Relaxed structures from a DFT study of an ordered monolayer of the aminosilane C14H16F17NSi (O-H* + R-SiMe2(NMe2) → O-SiMe2R* + HNMe2, R = 1H,1H,2H,2H-perfluorodecyl) on hydroxylated α-Al2O3(1-102), with 4.1 terminal OH and 4.1 bridging OH per nm²

They can include metastable forms, forms that only their symmetry keeps from distorting, and reference structures, such as a clean host or a free molecule. Many lattices were held, and may come from another functional. Learned potentials proposed many of the starting structures, and made any amorphous part.

A slab (36 Al, 24 C, 34 F, 30 H, 60 O and 2 Si atoms), relaxed in rev-vdW-DF2 with the first 39 atoms held:
186
Lattice="-5.94 9.0178 0 -6.6137 -2.2544 0 0 0 48" pbc="T T F"
H -1.489 0.597 1
H -5.673 2.852 1
H -9.858 5.106 1
O -1.614 0.006 1.743
O -5.799 2.261 1.743
O -9.983 4.515 1.743
H -4.598 1.31 2.362
H -8.782 3.564 2.362
H -6.353 8.073 2.362
O -4.208 0.655 3.026
O -8.393 2.909 3.026
O -5.964 7.418 3.026
O -2.246 2.509 3.115
O -6.431 4.764 3.115
O -10.615 7.018 3.115
Al -2.318 0.653 3.254
Al -6.503 2.907 3.254
Al -10.687 5.162 3.254
Al -5.601 -0.565 3.575
Al -3.171 3.943 3.575
Al -7.356 6.198 3.575
O -7.16 -1.358 4.113
O -6.412 1.123 4.067
O -4.731 3.15 4.113
O -8.915 5.405 4.113
O -3.983 5.632 4.067
O -8.167 7.887 4.067
Al -7.931 0.289 4.807
Al -5.502 4.797 4.807
Al -9.686 7.052 4.807
Al -4.603 1.466 4.877
Al -8.788 3.721 4.877
Al -6.359 8.23 4.877
O -4.794 -0.462 5.235
O -2.807 1.322 5.219
O -8.979 1.793 5.235
O -6.992 3.576 5.219
O -11.176 5.831 5.219
O -6.55 6.302 5.235
O -7.321 -0.104 6.558
O -5.306 1.714 6.578
O -9.491 3.97 6.577
O -4.89 4.402 6.557
O -9.077 6.659 6.556
O -7.061 8.481 6.577
Al -5.509 -0.196 6.946
Al -2.21 0.926 6.919
Al -6.396 3.175 6.917
Al -3.077 4.31 6.947
Al -10.581 5.432 6.916
Al -7.264 6.565 6.945
O -7.138 4.851 7.642
O -11.323 7.109 7.646
O -3.701 0.092 7.666
O -7.887 2.342 7.661
O -2.953 2.6 7.652
O -5.457 6.852 7.66
Al -7.761 0.636 8.372
Al -4.443 1.764 8.394
Al -8.628 4.02 8.387
Al -5.331 5.139 8.359
Al -9.519 7.398 8.362
Al -6.2 8.528 8.389
O -1.346 0.975 8.733
O -5.534 3.222 8.73
O -9.717 5.482 8.731
O -7.707 7.297 8.746
O -5.95 0.541 8.762
O -3.521 5.052 8.759
O -4.292 -1.359 10.078
O -8.46 0.899 10.093
O -3.853 1.372 10.094
O -8.034 3.616 10.078
O -6.05 5.395 10.068
O -5.606 8.118 10.08
Al -2.045 1.232 10.429
Al -6.245 3.467 10.419
Al -10.423 5.735 10.422
Al -5.346 0.144 10.51
Al -9.504 2.412 10.505
Al -7.101 6.897 10.486
O -1.928 -0.466 11.174
O -6.11 1.8 11.241
O -4.428 3.825 11.243
O -10.288 4.066 11.238
O -6.856 -0.706 11.271
O -8.625 6.071 11.266
Al -5.237 5.5 11.748
Al -7.671 0.992 11.821
Al -9.419 7.769 11.768
Al -4.321 2.054 12.067
Al -8.546 4.312 12.148
Al -6.138 8.769 12.084
O -4.415 0.186 12.226
O -8.612 2.454 12.229
O -6.178 6.923 12.203
O -2.45 2.024 12.31
O -6.637 4.296 12.337
O -10.854 6.569 12.332
H -2.074 1.323 12.983
H -6.213 3.635 12.98
H -10.441 5.895 12.971
H -6.426 0.104 13.641
O -1.147 0.212 13.554
O -4.947 2.68 13.635
O -9.241 4.974 13.667
H -7.683 1.359 14.139
H -0.812 0.183 14.465
C -6.819 0.741 14.456
Si -5.43 1.877 14.991
H -3.378 0.44 15.105
H -5.39 7.55 15.145
H -7.192 0.059 15.233
H -11.129 6.863 15.215
H -3.801 4.923 15.259
Si -9.528 4.958 15.293
C -11.159 5.832 15.612
H -8.697 2.63 15.691
H -6.862 3.729 15.717
H -7.223 5.797 15.69
C -4.042 0.92 15.847
C -9.638 3.173 15.86
H -2.749 2.655 16.192
C -6.057 3.149 16.188
C -8.18 5.929 16.224
H -8.415 7.007 16.162
H -4.502 0.113 16.446
H -5.263 3.858 16.449
H -11.366 5.897 16.692
F -1.252 0.573 16.769
C -3.254 1.863 16.768
H -9.906 3.075 16.924
H -6.441 2.716 17.123
H -3.927 2.365 17.482
C -2.214 1.147 17.594
F -5.645 5.764 17.587
C -8.028 5.505 17.697
H -7.983 4.409 17.791
F -7.586 0.9 17.909
F -2.796 0.131 18.319
H -8.883 5.846 18.307
C -6.772 6.058 18.344
F -6.819 7.428 18.425
F -6.016 -1.324 18.622
C -1.494 2.087 18.612
C -6.941 -0.765 19.461
F -2.455 2.561 19.462
F -5.244 0.923 19.582
F -4.192 4.889 19.7
F -6.686 4.166 19.803
C -6.487 5.525 19.78
F -11.246 4.795 19.914
F -0.84 0.52 20.27
C -5.027 5.796 20.294
C -6.178 0.29 20.356
F -7.386 6.104 20.636
F -7.047 1.225 20.829
F -4.895 -1.559 21.17
F -3.219 0.395 21.478
C -5.464 -0.386 21.58
F -9.254 4.245 21.758
F -2.964 4.299 21.913
C -4.882 5.699 21.857
C -4.346 0.49 22.239
F -4.749 1.794 22.265
C -10.015 3.265 22.338
F -5.6 4.626 22.307
F -5.406 6.84 22.389
F -6.414 -0.65 22.524
F -7.509 2.671 23.448
F -1.632 -0.266 23.618
C -4.008 0.046 23.707
F -4.059 -1.317 23.803
F -2.376 1.794 23.876
C -9.792 3.323 23.891
C -2.589 0.494 24.189
F -7.894 4.738 24.163
C -8.273 3.433 24.285
F -10.433 4.4 24.427
F -3.708 4.442 24.437
F -4.933 0.584 24.551
F -2.509 0.353 25.53
C -7.95 2.978 25.744
F -8.059 1.639 25.87
F -6.679 3.335 26.039
F -8.787 3.575 26.623

A slab (36 Al, 24 C, 34 F, 30 H, 60 O and 2 Si atoms), relaxed in rev-vdW-DF2 with the first 39 atoms held:
186
Lattice="12.5537 -6.7633 0 2.4292 4.5089 0 0 0 48" pbc="T T F"
H 13.494 -1.657 1
H 9.31 0.597 1
H 5.125 2.852 1
O 13.369 -2.248 1.743
O 9.184 0.006 1.743
O 5 2.261 1.743
H 10.385 -0.945 2.362
H 6.201 1.31 2.362
H 2.016 3.564 2.362
O 10.775 -1.6 3.026
O 6.59 0.655 3.026
O 2.405 2.909 3.026
O 10.308 -4.254 3.115
O 6.123 -1.999 3.115
O 1.938 0.255 3.115
Al 12.665 -1.601 3.254
Al 8.48 0.653 3.254
Al 4.296 2.907 3.254
Al 9.382 -2.82 3.575
Al 5.198 -0.565 3.575
Al 1.013 1.689 3.575
O 12.008 -5.867 4.113
O 7.823 -3.613 4.113
O 12.756 -3.385 4.067
O 3.639 -1.358 4.113
O 8.571 -1.131 4.067
O 4.387 1.123 4.067
Al 11.237 -4.22 4.807
Al 7.052 -1.966 4.807
Al 2.868 0.289 4.807
Al 10.38 -0.788 4.877
Al 6.195 1.466 4.877
Al 2.01 3.721 4.877
O 10.189 -2.716 5.235
O 12.176 -0.933 5.219
O 6.004 -0.462 5.235
O 7.991 1.322 5.219
O 1.819 1.793 5.235
O 3.807 3.576 5.219
O 11.851 -4.615 6.558
O 13.865 -2.794 6.58
O 7.662 -2.359 6.555
O 9.677 -0.538 6.574
O 3.474 -0.106 6.56
O 5.487 1.716 6.58
Al 9.476 -2.453 6.944
Al 12.775 -1.332 6.916
Al 5.285 -0.198 6.945
Al 8.583 0.921 6.915
Al 1.11 2.058 6.948
Al 4.401 3.179 6.918
O 9.604 -4.165 7.644
O 5.41 -1.91 7.638
O 11.285 -2.165 7.658
O 7.091 0.09 7.66
O 1.232 0.346 7.655
O 2.913 2.343 7.67
Al 11.411 -3.874 8.361
Al 7.219 -1.623 8.353
Al 10.54 -0.488 8.382
Al 3.031 0.633 8.379
Al 6.352 1.767 8.388
Al 2.173 4.019 8.4
O 11.21 -5.79 8.735
O 7.017 -3.54 8.722
O 9.033 -1.717 8.745
O 2.836 -1.28 8.743
O 13.221 -3.966 8.764
O 4.839 0.542 8.765
O 10.704 -3.61 10.074
O 6.502 -1.363 10.056
O 11.133 -0.892 10.074
O 2.325 0.889 10.108
O 6.94 1.373 10.076
O 2.766 3.616 10.093
Al 10.501 -5.532 10.421
Al 6.306 -3.288 10.412
Al 2.131 -1.037 10.438
Al 13.837 -4.355 10.513
Al 9.649 -2.108 10.486
Al 5.454 0.146 10.504
O 8.128 -2.951 11.236
O 13.061 -2.697 11.233
O 8.873 -0.461 11.193
O 12.311 -5.193 11.276
O 3.925 -0.694 11.303
O 4.685 1.804 11.252
Al 7.316 -1.271 11.736
Al 11.497 -3.502 11.775
Al 3.125 1.001 11.812
Al 14.79 -2.451 12.142
Al 10.623 -0.206 12.078
Al 6.468 2.027 12.111
O 10.557 -2.063 12.219
O 6.381 0.167 12.174
O 2.186 2.451 12.235
O 10.083 -4.717 12.292
O 5.931 -2.484 12.298
O 1.711 -0.209 12.382
H 10.464 -5.415 12.929
H 6.356 -3.147 12.978
H 2.064 -0.887 13.028
O 9.909 0.47 13.592
O 14.039 -1.858 13.657
O 5.862 2.469 13.734
H 3.601 0.173 14.247
H 13.451 -4.156 14.358
H 11.863 -3.324 14.353
H 6.16 -0.732 14.366
H 9.781 -0.087 14.379
H 3.113 1.89 14.587
H 7.609 0.203 14.682
C 12.508 -4.033 14.911
C 3.726 1.038 14.927
Si 11.652 -5.661 15.148
H 9.453 -4.524 15.12
C 6.617 -0.047 15.096
Si 5.536 1.525 15.06
C 9.946 -5.233 15.807
H 12.724 -3.533 15.867
H 3.323 0.712 15.899
H 11.691 -1.564 15.986
H 1.163 0.207 16.071
H 6.672 -1.888 16.278
F 9.155 -0.933 16.26
C 6.77 -0.801 16.433
C 0.114 0.131 16.409
H 2.296 3.567 16.43
H 2.633 -1.204 16.711
C 5.751 2.455 16.663
H 10.065 -4.692 16.764
H 4.342 -1.679 16.812
C 8.103 -0.595 17.11
H 6.004 -0.518 17.172
F 8.291 0.733 17.444
H 5.509 1.806 17.522
C 12.533 -6.031 17.818
H 12.653 -4.934 17.812
F 8.437 -2.762 18.005
H 13.968 -1.735 18.25
F 2.295 0.54 18.341
C 8.265 -1.462 18.402
F 10.593 -0.967 18.642
C 1.022 0.177 18.765
F 3.394 3.307 18.774
F 7.098 -1.369 19.115
C 9.437 -1.08 19.368
F 10.263 -3.239 19.931
F 9.139 0.127 19.922
F 13.3 -4.738 20.234
C 0.886 0.659 20.236
C 9.693 -2.137 20.509
F 14.716 -2.132 20.745
F 2.611 -0.928 20.824
F 3.085 1.235 20.929
F 8.496 -2.491 21.058
F 11.862 -1.39 21.138
C 2.117 0.302 21.158
C 10.631 -1.651 21.672
F 10.12 -0.506 22.206
F 11.102 -3.909 22.349
C 1.763 0.273 22.681
C 10.788 -2.681 22.852
F 3.319 3.756 22.895
F 1.155 1.461 22.989
F 13.115 -2.449 23.32
F 3.986 0.919 23.349
F 9.591 -2.76 23.506
F 3.42 -1.218 23.516
C 2.972 0.065 23.661
C 11.891 -2.291 23.895
F 11.729 -0.984 24.255
F 11.923 -4.451 24.97
C 11.878 -3.126 25.221
C 2.585 0.311 25.168
F 1.352 -0.215 25.423
F 2.535 1.66 25.38
F 4.872 -0.013 25.794
F 12.971 -2.783 25.943
F 10.777 -2.855 25.954
F 3.444 -1.672 26.178
C 3.599 -0.317 26.182
C 3.426 0.167 27.659
F 3.759 1.468 27.792
F 2.149 -0.003 28.071
F 4.24 -0.567 28.452

A slab (36 Al, 24 C, 34 F, 30 H, 60 O and 2 Si atoms), relaxed in rev-vdW-DF2 with the first 39 atoms held:
186
Lattice="-5.94 9.0178 0 -6.6137 -2.2544 0 0 0 48" pbc="T T F"
H -1.489 0.597 1
H -5.673 2.852 1
H -9.858 5.106 1
O -1.614 0.006 1.743
O -5.799 2.261 1.743
O -9.983 4.515 1.743
H -4.598 1.31 2.362
H -8.782 3.564 2.362
H -6.353 8.073 2.362
O -4.208 0.655 3.026
O -8.393 2.909 3.026
O -5.964 7.418 3.026
O -2.246 2.509 3.115
O -6.431 4.764 3.115
O -10.615 7.018 3.115
Al -2.318 0.653 3.254
Al -6.503 2.907 3.254
Al -10.687 5.162 3.254
Al -5.601 -0.565 3.575
Al -3.171 3.943 3.575
Al -7.356 6.198 3.575
O -7.16 -1.358 4.113
O -6.412 1.123 4.067
O -4.731 3.15 4.113
O -8.915 5.405 4.113
O -3.983 5.632 4.067
O -8.167 7.887 4.067
Al -7.931 0.289 4.807
Al -5.502 4.797 4.807
Al -9.686 7.052 4.807
Al -4.603 1.466 4.877
Al -8.788 3.721 4.877
Al -6.359 8.23 4.877
O -4.794 -0.462 5.235
O -2.807 1.322 5.219
O -8.979 1.793 5.235
O -6.992 3.576 5.219
O -11.176 5.831 5.219
O -6.55 6.302 5.235
O -7.321 -0.106 6.559
O -5.306 1.713 6.578
O -9.49 3.97 6.577
O -4.891 4.402 6.556
O -9.076 6.66 6.557
O -7.062 8.481 6.577
Al -5.508 -0.197 6.946
Al -2.212 0.923 6.917
Al -6.396 3.175 6.917
Al -3.078 4.309 6.946
Al -10.58 5.433 6.917
Al -7.264 6.566 6.945
O -2.953 2.597 7.65
O -7.139 4.853 7.643
O -11.323 7.11 7.645
O -3.701 0.091 7.666
O -7.885 2.342 7.664
O -5.458 6.854 7.657
Al -7.761 0.63 8.367
Al -4.441 1.761 8.397
Al -8.63 4.022 8.388
Al -5.332 5.143 8.357
Al -9.519 7.396 8.367
Al -6.197 8.528 8.389
O -1.346 0.971 8.738
O -5.531 3.224 8.729
O -3.52 5.046 8.749
O -9.72 5.483 8.731
O -5.95 0.538 8.762
O -7.708 7.308 8.757
O -4.291 -1.355 10.082
O -8.472 0.884 10.087
O -3.845 1.361 10.095
O -8.035 3.615 10.081
O -6.045 5.408 10.062
O -5.609 8.126 10.079
Al -2.046 1.213 10.431
Al -6.234 3.476 10.418
Al -10.43 5.736 10.427
Al -5.341 0.144 10.51
Al -9.523 2.396 10.494
Al -7.089 6.922 10.502
O -1.921 -0.453 11.247
O -6.11 1.794 11.213
O -4.425 3.813 11.244
O -10.292 4.049 11.198
O -8.614 6.076 11.247
O -6.866 -0.697 11.293
Al -5.239 5.508 11.742
Al -7.673 0.998 11.776
Al -9.431 7.758 11.778
Al -4.356 2.043 12.103
Al -8.517 4.292 12.063
O -4.422 0.185 12.233
O -8.605 2.437 12.219
O -6.167 6.942 12.222
Al -6.111 8.805 12.158
O -6.632 4.294 12.283
O -10.82 6.542 12.332
O -2.461 2.048 12.368
H -6.214 3.615 12.939
H -2.085 1.375 13.029
H -10.381 5.865 12.986
O -5.134 2.684 13.59
O -9.217 4.956 13.569
O -0.894 0.337 13.723
H -9.369 4.429 14.37
H -4.901 7.065 14.695
H -7.804 6.512 14.817
H -7.675 1.825 15.164
Si -5.276 2.553 15.23
H -10.765 6.357 15.181
Si -6.665 8.683 15.241
H -4.996 0.103 15.316
H -3.433 0.94 15.325
H -7.51 3.595 15.294
H -3.529 4.29 15.405
C -11.588 5.658 15.394
C -7.921 7.328 15.549
H -8.96 7.687 15.489
C -7.1 2.634 15.648
C -4.45 0.961 15.746
H -5.138 4.924 15.794
C -4.448 4.079 15.981
H -7.311 -0.263 16.146
H -11.436 5.266 16.407
C -0.872 0.999 16.597
H -7.781 6.902 16.56
H -7.281 2.578 16.732
H -4.376 0.828 16.836
H -1.897 1.011 17.004
F -9.577 3.827 17.199
H -5.447 -1.464 17.365
C -4.114 3.996 17.477
H -3.253 3.329 17.646
C -6.48 -1.477 17.742
H -4.953 3.6 18.075
C -3.791 5.363 18.052
F -6.582 0.854 18.248
F -4.959 6.101 18.192
H -5.957 8.82 18.239
C -6.596 -0.415 18.819
F -4.25 -0.571 19.202
F -7.86 4.606 19.193
F -8.695 2.162 19.391
C -9.694 3.095 19.435
F -1.18 1.715 19.492
F -9.868 5.487 19.528
C -5.442 -0.421 19.873
C -9.042 4.455 19.869
F -4.787 1.873 19.967
F -3.993 4.965 20.38
F -5.612 -1.498 20.7
C -5.328 0.877 20.745
F -6.573 1.257 21.142
F -7.95 6.757 21.135
C -8.756 4.529 21.411
F -6.46 5.145 21.432
F -3.324 -0.008 21.693
F -2.914 2.557 21.844
F -8.306 3.309 21.823
C -7.687 5.601 21.811
C -4.428 0.723 22.019
F -9.926 4.817 22.054
C -3.944 2.096 22.612
F -4.974 2.99 22.562
F -5.14 0.054 22.975
F -6.141 7.713 23.083
C -7.667 5.904 23.356
F -5.311 5.741 23.699
F -8.728 6.708 23.657
C -6.357 6.601 23.849
F -7.889 0.708 24.007
F -7.802 4.725 24.037
C -3.452 1.989 24.097
F -3.017 4.343 24.057
F -2.763 0.821 24.251
C -2.516 3.166 24.535
F -4.544 1.967 24.917
C -6.35 7.038 25.351
F -5.136 7.567 25.63
F -7.293 7.966 25.61
C -2.351 3.325 26.081
F -6.552 5.97 26.155
F -7.98 1.966 26.324
F -2.015 2.143 26.648
F -3.489 3.778 26.648

A slab (36 Al, 12 H and 60 O atoms), relaxed in rev-vdW-DF2 with the first 39 atoms held:
108
Lattice="-5.94 9.0178 0 -6.6137 -2.2544 0 0 0 48" pbc="T T F"
H -1.489 0.597 1
H -5.673 2.852 1
H -9.858 5.106 1
O -1.614 0.006 1.743
O -5.799 2.261 1.743
O -9.983 4.515 1.743
H -4.598 1.31 2.362
H -8.782 3.564 2.362
H -6.353 8.073 2.362
O -4.208 0.655 3.026
O -8.393 2.909 3.026
O -5.964 7.418 3.026
O -2.246 2.509 3.115
O -6.431 4.764 3.115
O -10.615 7.018 3.115
Al -2.318 0.653 3.254
Al -6.503 2.907 3.254
Al -10.687 5.162 3.254
Al -5.601 -0.565 3.575
Al -3.171 3.943 3.575
Al -7.356 6.198 3.575
O -7.16 -1.358 4.113
O -6.412 1.123 4.067
O -4.731 3.15 4.113
O -8.915 5.405 4.113
O -3.983 5.632 4.067
O -8.167 7.887 4.067
Al -7.931 0.289 4.807
Al -5.502 4.797 4.807
Al -9.686 7.052 4.807
Al -4.603 1.466 4.877
Al -8.788 3.721 4.877
Al -6.359 8.23 4.877
O -4.794 -0.462 5.235
O -2.807 1.322 5.219
O -8.979 1.793 5.235
O -6.992 3.576 5.219
O -11.176 5.831 5.219
O -6.55 6.302 5.235
O -7.32 -0.105 6.557
O -5.306 1.715 6.576
O -9.491 3.97 6.577
O -4.891 4.403 6.556
O -9.075 6.658 6.556
O -7.06 8.48 6.577
Al -5.507 -0.197 6.947
Al -2.211 0.923 6.918
Al -6.395 3.177 6.917
Al -3.079 4.311 6.947
Al -10.58 5.432 6.918
Al -7.263 6.566 6.947
O -2.953 2.598 7.646
O -7.138 4.853 7.645
O -11.322 7.108 7.645
O -3.701 0.09 7.663
O -7.886 2.344 7.662
O -5.457 6.853 7.661
Al -7.762 0.632 8.363
Al -4.442 1.765 8.393
Al -8.627 4.019 8.391
Al -5.333 5.141 8.364
Al -9.517 7.395 8.364
Al -6.197 8.528 8.391
O -1.347 0.972 8.733
O -5.532 3.226 8.732
O -9.717 5.481 8.732
O -5.95 0.539 8.755
O -3.521 5.048 8.754
O -7.706 7.302 8.754
O -4.289 -1.36 10.076
O -8.473 0.895 10.075
O -3.849 1.363 10.087
O -8.034 3.617 10.085
O -6.046 5.403 10.076
O -5.605 8.124 10.085
Al -2.049 1.219 10.429
Al -6.235 3.474 10.427
Al -10.422 5.728 10.429
Al -5.339 0.148 10.502
Al -9.522 2.404 10.502
Al -7.093 6.913 10.501
O -1.924 -0.462 11.212
O -6.109 1.793 11.212
O -10.293 4.047 11.213
O -6.856 -0.696 11.261
O -4.428 3.814 11.258
O -8.612 6.067 11.258
Al -7.673 0.998 11.762
Al -5.244 5.506 11.764
Al -9.428 7.76 11.762
Al -4.337 2.043 12.094
Al -8.522 4.297 12.097
Al -6.096 8.805 12.103
O -4.415 0.184 12.226
O -8.6 2.439 12.225
O -6.172 6.948 12.227
O -2.447 2.035 12.316
O -6.631 4.289 12.322
O -10.817 6.543 12.32
H -2.042 1.369 12.994
H -6.223 3.621 12.996
H -10.409 5.878 12.996
O -0.89 0.446 13.616
O -5.062 2.703 13.612
O -9.248 4.957 13.614
H -1.07 -0.148 14.361
H -5.195 2.116 14.373
H -9.397 4.368 14.37

A slab (24 Al, 12 C, 17 F, 17 H, 40 O and 1 Si atoms), relaxed in rev-vdW-DF2 with the first 26 atoms held:
111
Lattice="-1.7554 6.7633 0 -6.6137 -2.2544 0 0 0 48" pbc="T T F"
H -1.489 0.597 1
H -5.673 2.852 1
O -1.614 0.007 1.743
O -5.798 2.261 1.743
H -4.598 1.31 2.362
H -2.169 5.819 2.362
O -4.208 0.655 3.026
O -1.779 5.164 3.026
O -2.246 2.509 3.115
O -6.431 4.764 3.115
Al -2.318 0.653 3.254
Al -6.503 2.907 3.254
Al -5.601 -0.565 3.575
Al -3.171 3.944 3.575
O -0.546 0.896 4.113
O -6.412 1.123 4.067
O -4.731 3.15 4.113
O -3.983 5.632 4.067
Al -1.317 2.543 4.807
Al -5.502 4.798 4.807
Al -4.603 1.466 4.877
Al -2.174 5.975 4.877
O -4.794 -0.462 5.235
O -2.807 1.322 5.219
O -6.992 3.576 5.219
O -2.365 4.047 5.235
O -5.305 1.716 6.577
O -0.706 2.15 6.557
O -4.89 4.404 6.556
O -2.876 6.226 6.577
Al -5.508 -0.197 6.946
Al -2.21 0.924 6.918
Al -6.395 3.177 6.917
Al -3.078 4.311 6.947
O -2.952 2.599 7.647
O -7.137 4.854 7.645
O -3.7 0.091 7.663
O -1.271 4.599 7.662
Al -4.441 1.765 8.392
Al -1.146 2.888 8.366
Al -5.331 5.142 8.362
Al -2.012 6.275 8.391
O -1.346 0.973 8.733
O -5.531 3.226 8.731
O -5.949 0.541 8.757
O -3.519 5.049 8.753
O -4.289 -1.358 10.073
O -3.848 1.365 10.089
O -1.855 3.149 10.08
O -8.031 3.616 10.084
Al -2.047 1.223 10.429
Al -6.233 3.474 10.424
Al -5.337 0.148 10.504
Al -2.904 4.657 10.499
O -1.919 -0.459 11.209
O -6.106 1.797 11.223
O -4.425 3.817 11.248
O -6.855 -0.694 11.265
Al -1.056 3.25 11.776
Al -5.237 5.509 11.756
Al -4.336 2.044 12.095
Al -1.913 6.547 12.101
O -4.411 0.182 12.226
O -1.988 4.693 12.228
O -2.447 2.038 12.329
O -6.63 4.295 12.317
H -2.035 1.366 13.001
H -6.212 3.624 12.967
O -0.891 0.442 13.607
O -5.056 2.667 13.613
H -1.013 -0.071 14.421
H -6.665 0.171 14.786
H -1.055 3.909 14.877
H -3.521 0.54 14.998
Si -5.285 2.225 15.187
C -6.795 1.133 15.313
H -2.886 2.079 15.597
C -3.701 1.343 15.736
H -6.475 4.302 15.842
H -4.704 4.493 15.961
C -5.54 3.805 16.157
H -7.047 0.908 16.361
F -1.635 -0.393 16.471
H -4.261 -0.146 17.246
C -3.629 0.752 17.155
H -5.6 3.64 17.243
C -2.197 0.379 17.493
F -1.425 1.52 17.59
H -3.957 1.47 17.928
F -2.358 4.478 18.176
F -7.987 4.218 18.287
C -1.954 -0.422 18.812
F -4.662 5.367 18.946
C -2.296 5.654 18.875
F -6.412 2.266 19.233
F -2.08 0.44 19.869
C -7.204 2.053 20.33
F -1.107 3.049 20.259
C -1.781 5.339 20.318
F -4.951 0.425 20.602
F -7.974 4.251 20.889
F -2.805 4.826 21.06
F -5.487 3.248 21.473
C -6.292 2.152 21.6
C -5.396 0.879 21.814
F -3.236 1.905 22.107
F -6.151 -0.09 22.399
C -4.141 1.111 22.716
F -7.08 2.309 22.703
F -3.561 -0.084 22.969
F -4.509 1.676 23.889

A slab (24 Al, 12 C, 17 F, 17 H, 40 O and 1 Si atoms), relaxed in rev-vdW-DF2 with the first 26 atoms held:
111
Lattice="8.3691 -4.5089 0 2.4292 4.5089 0 0 0 48" pbc="T T F"
H 9.31 0.597 1
H 5.125 2.852 1
O 9.184 0.006 1.743
O 5 2.261 1.743
H 6.201 1.31 2.362
H 2.016 3.564 2.362
O 6.59 0.655 3.026
O 2.405 2.909 3.026
O 6.123 -1.999 3.115
O 1.938 0.255 3.115
Al 8.48 0.653 3.254
Al 4.296 2.907 3.254
Al 5.198 -0.565 3.575
Al 1.013 1.689 3.575
O 7.823 -3.613 4.113
O 3.639 -1.358 4.113
O 8.571 -1.131 4.067
O 4.387 1.123 4.067
Al 7.052 -1.966 4.807
Al 2.868 0.289 4.807
Al 6.195 1.466 4.877
Al 2.01 3.721 4.877
O 6.004 -0.462 5.235
O 7.991 1.322 5.219
O 1.82 1.793 5.235
O 3.807 3.576 5.219
O 7.663 -2.359 6.556
O 9.678 -0.539 6.577
O 3.477 -0.104 6.558
O 5.49 1.717 6.577
Al 9.476 -2.451 6.946
Al 5.289 -0.197 6.945
Al 8.587 0.922 6.916
Al 4.401 3.179 6.917
O 5.414 -1.909 7.64
O 1.231 0.346 7.65
O 7.095 0.089 7.658
O 2.912 2.345 7.665
Al 7.221 -1.622 8.359
Al 3.035 0.634 8.367
Al 6.353 1.768 8.384
Al 2.171 4.02 8.395
O 7.02 -3.537 8.731
O 2.835 -1.28 8.734
O 9.034 -1.715 8.754
O 4.843 0.546 8.758
O 6.506 -1.36 10.066
O 2.329 0.897 10.088
O 6.94 1.367 10.07
O 2.768 3.616 10.091
Al 6.301 -3.286 10.421
Al 2.141 -1.03 10.43
Al 9.644 -2.11 10.499
Al 5.463 0.156 10.498
O 8.87 -0.461 11.202
O 8.125 -2.952 11.258
O 3.939 -0.684 11.263
O 4.694 1.813 11.256
Al 7.31 -1.263 11.748
Al 3.129 1.001 11.787
Al 10.622 -0.213 12.093
Al 6.452 2.045 12.13
O 6.384 0.185 12.196
O 2.178 2.44 12.229
O 5.918 -2.48 12.297
O 1.723 -0.217 12.337
H 6.329 -3.143 12.979
H 2.108 -0.888 12.989
O 9.895 0.448 13.608
O 5.819 2.64 13.7
H 3.71 1.165 14.033
H 6.311 -0.51 14.267
H 9.729 -0.104 14.391
H 1.509 1.624 14.646
Si 4.026 -1.122 15.04
C 3.465 0.687 15.007
H 6.326 -2.117 15.076
C 5.89 -1.106 15.089
C 2.008 0.998 15.405
H 1.391 0.093 15.514
H 4.16 1.218 15.676
H 6.187 -0.636 16.039
F 8.566 -1.298 16.291
F 2.717 2.904 16.639
C 3.495 -1.875 16.671
H 6.162 1.559 16.695
C 1.964 1.736 16.723
H 4.87 2.768 16.938
F 8.037 -3.346 16.979
C 8.916 -2.314 17.154
H 4.091 -1.395 17.465
F 2.512 0.987 17.747
F 7.539 0.186 18.165
F 6.426 -1.737 18.368
C 8.776 -1.793 18.634
C 7.455 -0.986 18.865
F 9.839 -0.994 18.934
F 8.78 -2.869 19.475
F 4.95 0.07 19.564
F 6.417 1.656 20.085
C 7.112 -0.616 20.35
C 5.933 0.431 20.444
F 8.216 -0.076 20.943
F 6.768 -1.755 21.015
F 3.131 1.342 21.114
F 4.596 2.879 21.675
C 5.285 0.569 21.859
C 4.144 1.64 21.957
F 4.737 -0.622 22.23
F 6.261 0.909 22.752
F 3.67 1.632 23.225
